Simulation summary

We ran r²SCAN on the 197Au Mössbauer spectrum of ScMg2Au2Zn2 (R-3m) and found that its gold quadrupole splitting Δ is 2.49 mm/s, its principal EFG component V_zz at the Au site is 23.5 ×10²¹ V/m² and its EFG asymmetry parameter η at the Au site is 0.00.

When the 193Ir Mössbauer resonance in IrLa6Ru (R-3, rhombohedral) is calculated with r²SCAN, the iridium quadrupole splitting Δ is 0.10 mm/s, the principal EFG component V_zz at the Ir site is 0.64 ×10²¹ V/m² and the EFG asymmetry parameter η at the Ir site is 0.00.

We ran r²SCAN on the 193Ir Mössbauer spectrum of HfNiRhIr (Pmmm) and found that its iridium quadrupole splitting Δ is 1.80 mm/s, its principal EFG component V_zz at the Ir site is 10.2 ×10²¹ V/m² and its EFG asymmetry parameter η at the Ir site is 0.96.

We ran r2SCAN+rVV10 on the 193Ir Mössbauer resonance in IrO8S2 (C2/m, monoclinic) and found that its iridium quadrupole splitting Δ is -4.92 mm/s, its principal EFG component V_zz at the Ir site is -29.4 ×10²¹ V/m² and its EFG asymmetry parameter η at the Ir site is 0.73.

We ran r²SCAN on the 197Au Mössbauer resonance in AuIr4Y5 (P4/mmm, tetragonal) and found that its gold quadrupole splitting Δ is 0.57 mm/s, its principal EFG component V_zz at the Au site is 5.40 ×10²¹ V/m² and its EFG asymmetry parameter η at the Au site is 0.00.

We ran r²SCAN on the 193Ir Mössbauer resonance in B3IrRh3 (R-3, rhombohedral) and found that its iridium quadrupole splitting Δ is -0.12 mm/s, its principal EFG component V_zz at the Ir site is -0.81 ×10²¹ V/m² and its EFG asymmetry parameter η at the Ir site is 0.00.

We ran r²SCAN on the 197Au Mössbauer resonance in AuP2PdSr2 (P-6m2, hexagonal) and found that its gold quadrupole splitting Δ is 5.12 mm/s, its principal EFG component V_zz at the Au site is 48.3 ×10²¹ V/m² and its EFG asymmetry parameter η at the Au site is 0.00.

We ran r²SCAN on the 197Au Mössbauer resonance in AuCu6Pd5 (Immm, orthorhombic) and found that its gold quadrupole splitting Δ is -0.02 mm/s.

We ran r²SCAN on the 193Ir Mössbauer resonance in IrLaSc (Pnma, orthorhombic) and found that its iridium quadrupole splitting Δ is 6.80 mm/s, its principal EFG component V_zz at the Ir site is 44.0 ×10²¹ V/m² and its EFG asymmetry parameter η at the Ir site is 0.13.

When the 197Au Mössbauer resonance in AuF6Mg (R-3, rhombohedral) is calculated with r²SCAN, the gold quadrupole splitting Δ is -3.15 mm/s, the principal EFG component V_zz at the Au site is -29.7 ×10²¹ V/m² and the EFG asymmetry parameter η at the Au site is 0.01.

When the 193Ir Mössbauer spectrum of Li2Ti2Ir2GaSi (P-4m2) is calculated with r²SCAN, the iridium quadrupole splitting Δ is 1.10 mm/s, the principal EFG component V_zz at the Ir site is 6.92 ×10²¹ V/m² and the EFG asymmetry parameter η at the Ir site is 0.46.

When the 197Au Mössbauer resonance in AuCl4I (C2/c, monoclinic) is calculated with r2SCAN+rVV10, the gold quadrupole splitting Δ is -0.40 mm/s, the principal EFG component V_zz at the Au site is -3.72 ×10²¹ V/m² and the EFG asymmetry parameter η at the Au site is 0.16.